First-principles data

[SevenNet-0 (machine-learned potential)] SrCu2SiS4 in I-42m, no. 121, +1.2% isotropic strain within the (001) plane: energy relative to the unstrained cell = 1.187 meV/atom, mean in-plane stress, positive in tension = 0.817 GPa
[PBEsol] ordered Mg0.5Zn0.5O in P4/nmm, no. 129, (001) biaxial strain, ε_∥ = -3%, ε_⊥ = 0: energy relative to the unstrained cell = 25.47 meV/atom, mean in-plane stress, positive in tension = -14.42 GPa
[SevenNet-0 (machine-learned potential)] monoclinic ZnWO4, -1.2% strain applied along the [001] axis: energy relative to the unstrained cell = 0.843 meV/atom, uniaxial stress, positive in tension = -1.957 GPa
[HSE06] Cu2Sb-type MnAlGe in P4/nmm, no. 129, -1% isotropic strain within the (110) plane (remark: doubtful): energy relative to the unstrained cell = 1.678 meV/atom, mean in-plane stress, positive in tension = -1.654 GPa
[OFR2] ordered Sn0.125Ge0.25Si0.625 in Pmm2, no. 25, -1.2% isotropic strain within the (100) plane: energy relative to the unstrained cell = 3.924 meV/atom, mean in-plane stress, positive in tension = -2.341 GPa
[HSE06] NbAs in I41md, +2.4% biaxial strain in the (100) plane: energy relative to the unstrained cell = 16.75 meV/atom, mean in-plane stress, positive in tension = 5.740 GPa
[PET-OMAD-S+D3(BJ) (machine-learned potential)] cubic RbMgCl3, +0.5% isotropic strain within the (110) plane: energy relative to the unstrained cell = 0.282 meV/atom, mean in-plane stress, positive in tension = 0.376 GPa
[r2SCAN] ordered YSc0.5In0.5N2 in P4mm, no. 99, -2% isotropic strain within the (001) plane: energy relative to the unstrained cell = 11.90 meV/atom, mean in-plane stress, positive in tension = -6.957 GPa